| compound | space group | system | theory | result |
|---|---|---|---|---|
| Mn1 Se4 Si2 | R-3m | - | r2SCAN+rVV10 | volume 20.3 Å³ per atom |
| Ge1 S4 Si1 | I-4 | - | r²SCAN | electrons' distance to the next band at their edge 1.32 eV; holes' least distance to the next band, among the states near their edge 0.19 eV; hole mass in the lightest direction 1.53 mₑ; hole mass in the heaviest direction 1.63 mₑ; distance from the holes' edge to the other spin's 0.00 eV; holes' distance to the next band at their edge 0.58 eV |
| Co7 Fe1 | Fm-3m | - | r2SCAN+rVV10 | volume 10.8 Å³ per atom |
| BiGaO3 | Pcca | - | r2SCAN, at 300 K with vibrations | volume at 300 K with vibrations by r2SCAN 14.03 Å³ per atom |
| Mn1 Pt2 Ti1 | P4/mmm | (111) face | r²SCAN | surface energy 1.76 J/m² |
| Nb3Si2 | P4/mbm | (211) surface | r²SCAN | surface energy 2.13 J/m² |
| Cu3 Ir1 Y4 | Pmm2 | - | r²SCAN | volume 21.5 Å³ per atom |
| Ag4 Al1 F7 | C2/m | - | r2SCAN+rVV10 | volume 13.1 Å³ per atom |